[PBEsol] AlV (space group R-3m): lowest optical-branch frequency at the BZ center (negative for an imaginary mode) = 181.4 cm⁻¹
[MACE-MPA-0 (machine-learned potential)] LuCuO2 (space group R-3m): single-crystal elastic constant C44 = 21.40 GPa, νH = 0.352
[MACE-MPA-0 (machine-learned potential)] cubic TaCsO3: average volume per atom = 14.3 Å^3/atom
[SOGGA] Zn5Ca3O8 (space group P3m1): effective mass of electrons = 0.26 mₑ
[PBEsol] ZnCsP (space group P6_3/mmc) (remark: doubtful: two programs disagree under PBEsol): direction-averaged lattice contribution to the thermal conductivity at 300 K = 3.711 W/(m K), lattice thermal conductivity perpendicular to the c axis at 300 K = 4.732 W/(m K), c-axis lattice thermal conductivity at 300 K = 1.670 W/(m K), lattice thermal conductivity (κxx + κyy + κzz)/3 at 300 K with one isotope per element = 3.827 W/(m K)
[PBEsol] ordered Rb0.5K1.5N2F (space group Cm), P = 5 GPa: average volume per atom = 16.3 Å^3/atom
[r2SCAN] Ca2Cu2In (space group Immm): ΔHf = -0.29 eV per atom
[SCAN+rVV10] Bi4S3O4 (space group Amm2): effective mass of electrons = 0.47 mₑ
[r2SCAN] Sr2CaMg6Sb6 (space group P-31m): ΔHf = -0.91 eV per atom
[r2SCAN] D03-ordered AlFe3, (111) in-plane biaxial strain of +1.2%: lowest optical-branch frequency at the BZ center (negative for an imaginary mode) = 181.8 cm⁻¹
[WC] Ta2ZnO6 (space group C2): computed bandgap = 3.94 eV [experimental value: Ta2ZnO6 (Pbcn): band gap = 4.36 eV]
[r2SCAN] CoScC2 (space group Amm2): ΔHf = -0.43 eV per atom
[HSE06+D3(BJ)] TiHf2Te6 (space group P-3m1): N(E) within ~0.2 eV of EF = 0.256 states/eV per atom
[LDA] InCuMgTe3 (space group Cm): orientationally averaged effective hole mass (harmonic average) = 0.169 mₑ
[r2SCAN] Zr3C2 (space group R-3m), lattice fixed to that of Ta3C2: resistivity ρ at 300 K = 17.6 uOhm cm
[r2SCANh] Y2ScN3 (space group Immm): computed bandgap = 1.01 eV
[revTPSS] D1a Ni4Mo, (001) in-plane biaxial strain of -3%: N(E) within ~0.2 eV of EF = 1.095 states/eV per atom
[MS2] ordered CoSbTe0.25Se0.75 (space group R3): effective mass of electrons = 4.18 mₑ
[PBEsol] Cd2CaCs2S4 (space group C2/m), -2.4% uniaxial strain parallel to [100]: lowest optical-branch frequency at the BZ center (negative for an imaginary mode) = 41.96 cm⁻¹, ⟨ε∞⟩ = 4.885, long-wavelength index of refraction (isotropic average) = 2.210
[mBEEF] SrPt2Zn3 (space group P6/mmm): computed bandgap = 0.00 eV
[PET-OMAD-S (machine-learned potential)] Mg3BN3 (space group P4/mmm), -1% uniaxial strain parallel to [001]: lowest optical-branch frequency at the BZ center (negative for an imaginary mode) = 157.7 cm⁻¹
[r2SCAN+D3(BJ)] Cu2MgSiS4 (space group I-42m), (001) in-plane biaxial strain of +0.75%: εs = 8.2
[r2SCAN] Nb2Ta4C5N (space group Cm): ΔHf = -0.46 eV per atom
[HISS+SOC] L12 TaRh3 (space group Pm-3m) (remark: without LO-TO splitting): highest optical phonon frequency at Γ = 256 cm⁻¹